With r2SCAN, we obtain for the (110) face of AlSb (aluminum antimonide) (8.8 Å film) an electron affinity χ of 4.1 eV. Experimentally, it has an electron affinity of 3.65 eV (single crystal, (110) face, photoelectric threshold minus gap). Calculations on the rhombohedral Ga2SbBi (11-20) surface (R3m) (4.5 Å film) with PBE yield an electron affinity χ of 3.8 eV. With HSEsol, we obtain for the tetragonal ScAlN2 (110) surface (P4/mmm) (6.4 Å film) an electron affinity χ of 1.9 eV. Calculations on a sheet of Hf2ZrSeS5 with HSE03 yield an electron affinity χ of 5.0 eV. Calculations on the (100) face of monoclinic SiC (silicon carbide) (C2/m) (14.9 Å film) with PBEsol yield an electron affinity χ of 3.8 eV. When SiC (4H, P63mc) is measured, the electron affinity is 3.2 eV. Calculations on the (11-20) face of rhombohedral KYF4 (potassium yttrium tetrafluoride) (R-3m) (6.0 Å film) with LDA yield an electron affinity χ of 2.3 eV. With LDA, we obtain for the (100) surface of Li3Cl2I (I4/mmm) (9.7 Å film) (remark: doubtful: the cell's symmetry or starting geometry may have kept it from a lower structure) an electron affinity χ of 2.2 eV. With LDA, we obtain for a sheet of Pt3S2Se4 (C2/m) (2 layers) an electron affinity χ of 4.9 eV. Calculations on a sheet of α-SnO (P4/nmm) (2 layers) with LDA yield an electron affinity χ of 3.7 eV. In experiments on SnO (P4/nmm), the electron affinity is 3.8 eV (printed film about 4 nm thick, UPS). Calculations on the rhombohedral MgZnSe2 (10-10) surface (R-3m) (6.6 Å film) with r2SCAN yield an electron affinity χ of 4.4 eV. Calculations on the (110) surface of Sb2AsS2 (C2/m) (7.3 Å film) with PBEsol yield an electron affinity χ of 4.2 eV. Calculations on a (001)-oriented film of NaCl (table salt) (about 14 Å thick) with PBEsol yield an electron affinity χ of 1.7 eV.